crystal & system & method & remark & result \\
\hline
monoclinic ZrO2 & hafnium dopant on a zirconium site paired with an oxygen vacancy, charge state +2, at the O site coordinated by 3 Zr at 2.05–2.16 Å & r2SCAN & such values missed their lab check & O 1s BE shift vs. defect-free bulk in the initial-state approximation (single atom 3.2 Å from the defect centre, higher-valued of 2 environments at this distance) 0.70 eV; O 1s E_B(defective) − E_B(pristine) in the initial-state picture for an atom 3.4 Å from the defect centre 0.43 eV; initial-state O 1s BE shift vs. pristine bulk (one atom at 3.5 Å from the defect center, lower-valued of 2 distinct environments there) 0.32 eV; O 1s BE shift vs. defect-free bulk in the initial-state approximation (single atom 3.5 Å from the defect centre, higher-valued of 2 environments at this distance) 0.62 eV; O 1s E_B(defective) − E_B(pristine) in the initial-state picture for an atom 3.6 Å from the defect centre 0.44 eV; O 1s E_B(defective) − E_B(pristine) in the initial-state picture for an atom 3.7 Å from the defect centre 0.34 eV \\
the aqueous oxidation of the Si-Si bond of SiH2(OH)-SiH3 (a cluster model of silicon) by H2O2 with NH3 & 3 further explicit waters, etchant at 1 mol/L, its parts already together, multistep oxidation & DLPNO-CCSD(T)/CBS//B3LYP-D4 plus ωB97M-V/SMD solvation & this method missed its lab check & maximum Gibbs energy rise from the reactants or any minimum to a later transition state at 25 °C 50.6 kJ/mol; per-bond log10 TST rate (rate in s⁻¹) for 1 M preassociated etchant at T = 25 °C 3.9 \\